* BaAg2Sn2 (space group I4/mmm), dilute Sc solute: DFT-r2SCAN (remark: it replaces Ag) solution energy referenced to the solute chemical potential at saturation 0.62 eV, volume change of the host lattice 8.9 Å³ per solute atom